First-principles data

Calculations on a complex of magnesium incorporated on the indium sublattice and germanium incorporated on the indium sublattice (MgIn–GeIn) in bixbyite In₂O₃ (charge +1, spin 1/2, on the In site with 6 O at a mean 2.18 Å and the In site with 6 O at a mean 2.19 Å, about C1 symmetry, nucleus: In with 6 O at 2.14 to 2.27 Å, 4.59 Å from the atom with the most spin) with DD-PBE0 on HSE06 geometries (remark: a lower, rearranged state exists; the isotropic part lacks core polarization) yield a Fermi contact hyperfine parameter a of ¹¹⁵In of -63.3 MHz and a b(¹¹⁵In) (A∥ = a + 2b) of 3.87 MHz.